DFT results

Compound & Symmetry & Theory & Enthalpy of formation [eV per atom] & observed \\
\hline
monoclinic Li$_7$CuF$_9$ & C2, no. 5 & DFT-r2SCAN & -2.91 & - \\
cubic Ba$_2$NiNbO$_6$ & Fm$\bar{3}$m, no. 225 & r²SCAN+U & -2.69 & - \\
tetragonal Mn$_2$SnO$_6$ & P4$_2$/mnm, no. 136 & DFT-r2SCAN & -1.91 & - \\
orthorhombic Sc$_3$Hg$_4$C & Immm, no. 71 & DFT-r2SCAN & -0.38 & - \\
monoclinic Sr$_3$UO$_6$ & P2$_1$/c, no. 14 & r²SCAN+rVV10 & -3.39 & Sr3UO6 (P21): formation enthalpy = -3263.1 kJ/mol, or -3.382 eV/atom (298 K, from dissolution in 6.00 M HNO3, solution calorimetry) \\
cubic Li$_2$NbV$_3$O$_8$ & P4$_3$32, no. 212 & r²SCAN+U & -2.62 & - \\
tetragonal NaMnGa$_2$As & P4/nmm, no. 129 & DFT-r2SCAN & -0.37 & - \\
monoclinic KSmGeSe$_4$ & P2$_1$, no. 4 & DFT-r2SCAN & -1.33 & - \\
tetragonal Mn$_5$P$_2$Se$_2$ & P$\bar{4}$m2, no. 115 & DFT-r2SCAN & -0.68 & - \\
RbAuSe2 & P4/mbm & r²SCAN+rVV10 & -0.69 & - \\
tetragonal CsNa$_4$Au & I4/mcm, no. 140 & DFT-r2SCAN & -0.12 & - \\
LiFe2OF5 & C2 & PBE+U & -2.54 & - \\
orthorhombic LiYRh$_4$B$_4$ & F222, no. 22 & DFT-PBE & -0.54 & - \\
elpasolite Cs2KAlF6 & Fm-3m & r²SCAN0 & -3.53 & - \\
tetragonal BiCuOS & P4/nmm, no. 129 & r²SCANh & -0.77 & - \\
cubic MgNbCo$_2$ & Fm$\bar{3}$m, no. 225 & DFT-r2SCAN & -0.05 & - \\
orthorhombic CsYbI$_3$ & Pnma, no. 62 & DFT-PBE & -1.54 & - \\
hexagonal KLiMoO$_4$ & P6$_3$, no. 173 & DFT-r2SCAN & -2.29 & - \\
orthorhombic Tl$_2$Cu$_6$Te$_7$ & Immm, no. 71 & DFT-r2SCAN & -0.11 & - \\
trigonal CuNb$_2$Te$_4$ & P$\bar{3}$m1, no. 164 & r²SCAN+D4 & -0.36 & - \\
tetragonal Mn$_4$Pt$_5$Ga$_2$ & P4mm, no. 99 & DFT-r2SCAN & -0.64 & - \\
InAlTe3 & Cc & HSEsol & -0.47 & - \\
tetragonal La$_2$Mn$_7$O$_{10}$ & I$\bar{4}$m2, no. 119 & r²SCAN+U & -2.41 & - \\
BaCoWO6 & P312 & r²SCAN+U & -2.09 & - \\